Simulation summary

MACE-MPA-0 (machine-learned potential) predicts that the Mg-Sc-Au compound MgSc2Au (P4/mmm) has a cell volume per atom of 21.2 Å³/atom.
HSE gives AsLi2S4Tl (I-42m) a lattice parameter along the a axis of 6.616 Å, a c of 8.362 Å, a crystal density of 3.824 g/cm^3 and an avg. NN distance rNN of 2.389 Å.
r²SCAN predicts that the Ir-Ag-Cu compound IrAgCu6 (P4/mmm) has a lattice parameter along the a axis of 3.697 Å, a c of 7.367 Å, a crystal density of 11.24 g/cm^3 and an avg. NN distance rNN of 2.587 Å.
SG4 predicts that silver platinum fluoride (Ag2PtF6) (R-3) (+1.5% shear strain between [1-100] and [0001]) has a mean high-frequency relative permittivity of 3.313 and a static refractive index n(0) averaged over directions of 1.820.
r2SCAN+rVV10 predicts that PbGe3 (R-3m) (on the lattice of SnGe3) has an electronic DOS in a window of about ±0.2 eV centered on the Fermi energy of 0.088 states/eV per atom.
PET-OMAD-S (machine-learned potential) predicts that sodium scandium silver chloride (NaScAg2Cl6) (R3) (+0.75% biaxial strain in the (0001) plane) has a strain energy Es of 0.392 meV atom⁻¹ and an average in-plane normal stress (+ tensile, − compressive) of 0.342 GPa.
GGA-PBEsol predicts that titanium chromium tin oxide (TiCrSn2O8) (Immm) has an electronic DOS in a window of about ±0.4 eV centered on the Fermi energy of 0.233 states/eV per atom, a spin polarisation near the Fermi level of 99.95 %, a G_Hill of 98.13 GPa, a Young's modulus (Voigt–Reuss–Hill average) of 255.6 GPa, a highest Gamma-point phonon wavenumber of the calculated cell of 769.6 1/cm and a max. atomic spin moment ms of 1.774 Bohr magnetons.
HSE gives the Nb-Ru-Al compound Nb2RuAl3 (P6_3/mmc) (remark: doubtful: it includes the strain energy of another functional's geometry) a formation energy of -0.57 eV/atom.
r²SCAN gives the Ca-Rh-Mg compound Ca2Rh3Mg (R-3m) an electronic DOS in a window of about ±0.2 eV centered on the Fermi energy of 0.664 states/eV per atom.
MACE-MPA-0 (machine-learned potential) predicts that Ti2Ni3 (C2/m) (remark: without LO-TO splitting) has a highest-frequency Γ mode without LO–TO splitting of 236 1/cm.
r²SCAN predicts that As2B5InP4 (P3m1) has a lowest zone-centre optic mode frequency (negative when imaginary) of 33.51 1/cm.
r²SCAN gives Pt2CoAl (P4/mmm) (remark: without LO-TO splitting) a highest-frequency Γ mode without LO–TO splitting of 261 1/cm.